First-principles data

Formula & System & Theory & Net Bader charge on the adsorbate [e] & Work function change on adsorption [eV] & Highest harmonic wavenumber of the adsorbate [cm-1] \\
\hline
Co(CH$_{2}$CHCH$_{2}$)(CO)$_{3}$ on Co/Si-terminated CoSi(100) in the presence of preadsorbed CH$_{2}$CHCH$_{2}$ (2.6 × 10¹⁴ cm⁻²) & 1.56 nm² cell & rev-vdW-DF2 & -1.41 & 0.23 & 3120 \\